With DFT (r2SCAN), we obtain for cubic tungsten trioxide (#221) an average Bader volume of W of 8.6 Å3 and an average Bader volume of O of 14.7 Å3.

Calculations on monoclinic Sn₈Fe₇ (#10) with DFT (r2SCAN) yield a theoretical fundamental gap including spin–orbit effects of 0.00 eV.

Calculations on monoclinic NiZr₂Ge₂ (#12) with DFT (r2SCAN) yield an elastic tensor component C11 of 264 GPa, an elastic tensor component C12 of 116 GPa, an elastic tensor component C13 of 72.3 GPa, an elastic tensor component C22 of 232 GPa, an elastic tensor component C23 of 113 GPa and an elastic tensor component C33 of 263 GPa.

Calculations on TcAlSi (P4/nmm) with r2SCAN + spin-orbit coupling yield a magnitude of the valence-band spin splitting of 0.00 meV, a valence-band spin-splitting coefficient α of 0.00 eV Å, an energy separation of the spin-split conduction bands of 0.00 meV and a spin-splitting coefficient α_CB of 0.00 eV Å.

With DFT (r2SCAN), we obtain for Ag5OF5 (C2/m) a net magnetic moment μ of 0.0 μ_B/atom.

With hybrid DFT (HSE06), we obtain for LaGaI (P-3m1) a theoretical bandgap energy of 0.0 eV.

With DFT (r2SCAN), we obtain for RhPt2 (Cmcm) a net magnetic moment μ of 0.6 μ_B/atom.

Calculations on cubic V₄MnSe₈ (#216) with r2SCAN shifted to the HSE06 gap yield an optical absorption coefficient for vertical transitions at a wavelength of 589 nm of 35 per μm and a limiting efficiency of a 0.5-micrometre-thick solar cell based on the direct absorption spectrum of 29.8 %.

Calculations on hexagonal GaV₄GeN₂ (#187) with DFT (r2SCAN) yield a V 3d partial density of states at the Fermi level per eV per V atom of 0.86, a Ga 4s partial density of states at the Fermi level per eV per Ga atom of 0.025, a Ga 4p partial density of states at the Fermi level per eV per Ga atom of 0.14, a Ge 4s partial density of states at the Fermi level per eV per Ge atom of 0.022, a Ge 4p partial density of states at the Fermi level per eV per Ge atom of 0.16 and a N 2p partial density of states at the Fermi level per eV per N atom of 0.074.

Calculations on monoclinic Sm₂Pm₃PrN₆ (#12) with DFT (r2SCAN) yield an average volume per atom of 17 Å^3/atom.

With r2SCAN+rVV10, we obtain for tetragonal AgGe₄Te₅ (#139) a shortest Ge–Te bond length of 2.89 Å and a shortest Ag–Te bond length of 2.94 Å.

Calculations on Ba2SrGe6 (Immm) with DFT (r2SCAN) yield a luminous transmittance of a 10 nm thick film of 35 %, a hyperbolic bandwidth of 0.83 eV and an average interband dielectric loss factor ε″ over the 800–2500 nm band of 4.0.